Calculated properties

Within PET-OMAD-S (machine-learned potential), Ti2Ga [P63/mmc] is found to have a Hill-averaged shear modulus G$_{H}$ of 58.39 GPa, a polycrystalline Young's modulus (Hill) of 151.4 GPa, a c$_{11}$ of 205.7 GPa, a c$_{12}$ of 123.7 GPa, a c$_{13}$ of 54.30 GPa and a c$_{33}$ of 243.6 GPa. Within EAM (force field), Ni$_{2}$Pt$_{5}$Co [I4/mmm] is found to have a Hill-averaged shear modulus G$_{H}$ of 68.27 GPa, a polycrystalline Young's modulus (Hill) of 187.3 GPa, a highest Γ-point phonon frequency of the simulation cell of 227.4 cm-1, an enthalpy of mixing ΔH$_{mix}$ from the Pm-3m end members Co$_{3}$Ni and Pt$_{3}$Ni of -51.14 meV per atom, a VRH Poisson's ratio of 0.372 and a longitudinal sound speed in the polycrystalline material of 4.319 km s⁻¹. Within PET-OMat-S (machine-learned potential), Pt$_{3}$PdTi$_{4}$Ge$_{4}$ [P-43m] is found to have a Hill-averaged shear modulus G$_{H}$ of 55.78 GPa, a polycrystalline Young's modulus (Hill) of 148.9 GPa, a highest Γ-point phonon frequency of the simulation cell of 279.9 cm-1, an enthalpy of mixing ΔH$_{mix}$ from the F-43m end members TiPtGe and TiPdGe of 0.569 meV per atom, a VRH Poisson's ratio of 0.335 and a longitudinal sound speed in the polycrystalline material of 4.971 km s⁻¹. Within PET-OMat-S (machine-learned potential), Sc$_{2}$SbTe [P4/mmm] is found to have a Hill-averaged shear modulus G$_{H}$ of 31.66 GPa, a polycrystalline Young's modulus (Hill) of 81.64 GPa, a ΔE relative to R-3m of 9.35 meV per atom, a VRH Poisson's ratio of 0.289, a longitudinal sound speed in the polycrystalline material of 4.397 km s⁻¹ and a v$_{t}$ (polycrystal) of 2.395 km s⁻¹. TaAlCa$_{2}$O$_{6}$ [Fm-3m] was studied in SevenNet-l3i5 (machine-learned potential), where its Hill-averaged shear modulus G$_{H}$ equals 98.98 GPa, its polycrystalline Young's modulus (Hill) equals 251.8 GPa, its c$_{11}$ equals 315.0 GPa, its c$_{12}$ equals 119.0 GPa, its c$_{44}$ equals 99.62 GPa and its VRH Poisson's ratio equals 0.272. Al$_{3}$GaAs$_{2}$Sb$_{2}$ [P-4m2] was studied in PET-MAD-S 1.6 (machine-learned potential), where its Hill-averaged shear modulus G$_{H}$ equals 34.20 GPa, its polycrystalline Young's modulus (Hill) equals 85.92 GPa, its c$_{11}$ equals 109.9 GPa, its c$_{12}$ equals 22.69 GPa, its c$_{13}$ equals 43.70 GPa and its c$_{33}$ equals 88.59 GPa. Within MACE-MPA-0 (machine-learned potential), CaCdO2 [P3121] is found to have a Hill-averaged shear modulus G$_{H}$ of 22.05 GPa, a polycrystalline Young's modulus (Hill) of 60.74 GPa, a c$_{11}$ of 123.2 GPa, a c$_{12}$ of 82.21 GPa, a c$_{13}$ of 54.18 GPa and a c$_{33}$ of 120.7 GPa. CuTi$_{6}$Te$_{2}$ [P-62m] was studied in PBEsol, where its Hill-averaged shear modulus G$_{H}$ equals 63.62 GPa, its polycrystalline Young's modulus (Hill) equals 163.8 GPa, its c$_{11}$ equals 223.8 GPa, its c$_{12}$ equals 101.2 GPa, its c$_{13}$ equals 80.52 GPa and its c$_{33}$ equals 192.6 GPa.